{"formula": "Al3GaP4", "sg": "Pm", "xc": "r²SCAN", "mean bond length at the Al site for 4-fold coordination [Å]": 2.370}
{"formula": "ordered In₀.₇₅Al₀.₁₂₅Ga₀.₁₂₅P₀.₂₅Sb₀.₇₅", "sg": "Imm2", "xc": "r²SCAN", "mean bond length at the Al site for 4-fold coordination [Å]": 2.659}
{"formula": "AlIn3Ga2As6", "sg": "P1", "xc": "PBEsol", "mean bond length at the Al site for 4-fold coordination [Å]": 2.475}
{"formula": "ordered In₀.₅Al₀.₂₅Ga₀.₂₅As₀.₂₅Sb₀.₇₅", "sg": "Amm2", "xc": "PBEsol", "mean bond length at the Al site for 4-fold coordination [Å]": 2.647}
{"formula": "grossite (calcium dialuminate)", "xc": "PBE", "mean bond length at the Al site for 4-fold coordination [Å]": 1.782}
{"formula": "AlScGa₄N₆", "sg": "Cm", "xc": "PBE", "mean bond length at the Al site for 4-fold coordination [Å]": 1.923, "mean bond length at the Sc site for 4-fold coordination [Å]": 2.068}
{"formula": "ordered Al₀.₇₅Ga₀.₂₅N", "sg": "Cm", "xc": "PBE", "mean bond length at the Al site for 4-fold coordination [Å]": 1.910}
{"formula": "ordered Al₀.₂₅In₀.₇₅P₀.₂₅As₀.₇₅", "sg": "Amm2", "xc": "PBEsol", "mean bond length at the Al site for 4-fold coordination [Å]": 2.484}
{"formula": "AlGaInBSb₄", "sg": "Cm", "xc": "PBE", "mean bond length at the Al site for 4-fold coordination [Å]": 2.667, "mean bond length at the B site for 4-fold coordination [Å]": 2.437}
{"formula": "ordered Al₀.₂₅In₀.₇₅P₀.₅As₀.₅", "sg": "Fmm2", "xc": "PBE", "mean bond length at the Al site for 4-fold coordination [Å]": 2.444}
{"formula": "GaAl₂In₃P₃As₃", "sg": "Cm", "xc": "PBEsol", "mean bond length at the Al site for 4-fold coordination [Å]": 2.446, "mean bond length at the Ga site for 4-fold coordination [Å]": 2.446}